Calculated properties

α-cristobalite germanium dioxide (#92), gallium replacing germanium, 25% Ga
functional: PBE+D3
net spin moment of the cell: 1 μB
largest spin moment on one atom: 0.220 μB

InGa2Al3N6 (indium gallium aluminum nitride) (#156), lead replacing aluminum (site 1 of 3), 1 in 9
functional: PW91
net spin moment of the cell: 0.950 μB
largest spin moment on one atom: 0.188 μB

CaH2O2, neutral calcium monovacancy in a sheet, 35-atom cell
functional: r2SCAN
net spin moment of the cell: 2 μB
largest spin moment on one atom: 0.264 μB

Li2SrHfGe2 (lithium strontium hafnium germanide) (#189), neutral strontium monovacancy, 36-atom cell
functional: PBE
remark: doubtful: the moment doesn't fit the electron count, so bands are partly filled on this k-mesh
net spin moment of the cell: 0.966 μB
largest spin moment on one atom: 0.107 μB

ordered MoS0.5Se1.5 (#156), neutral sulfur antisite on the molybdenum site (next to 3 S and 3 Se), under -1% of biaxial strain in the (0001) plane, 24-atom cell
functional: LDA
remark: doubtful
net spin moment of the cell: 0.497 μB
largest spin moment on one atom: 0.105 μB

matlockite (PbFCl) (P4/nmm), Se substituting for Cl, 1 in 8
functional: r2SCAN
net spin moment of the cell: 0.998 μB
largest spin moment on one atom: 0.502 μB

CdZnIn4O8 (cadmium zinc indium oxide) (#216), nitrogen replacing oxygen (next to 1 Cd and 3 In), 6.25% N
functional: revPBE+D3(BJ)
net spin moment of the cell: 1 μB
largest spin moment on one atom: 0.493 μB

In2GaN3 (indium gallium nitride) (#156), zinc replacing indium (site 1 of 2), 1 in 8
functional: PBEsol
remark: doubtful
net spin moment of the cell: 0.146 μB
largest spin moment on one atom: 0.020 μB

tetragonal bismuth oxyiodide (#129), germanium replacing bismuth, 1 in 8
functional: rev-vdW-DF2
net spin moment of the cell: 0.999 μB
largest spin moment on one atom: 0.288 μB

InAlO3 (indium aluminum oxide) (#155), neutral aluminum monovacancy, 40-atom cell
functional: PBEsol
net spin moment of the cell: 3 μB
largest spin moment on one atom: 0.268 μB

lanthanum oxide (#12), nitrogen replacing oxygen (4-fold site), under -2.4% of biaxial strain in the (10-10) plane, 1 in 24
functional: LDA
net spin moment of the cell: 1 μB
largest spin moment on one atom: 0.561 μB

ordered Ga0.5Al1.5O3 (#146), germanium replacing gallium, 1 in 4
functional: PBE
net spin moment of the cell: 1 μB
largest spin moment on one atom: 0.622 μB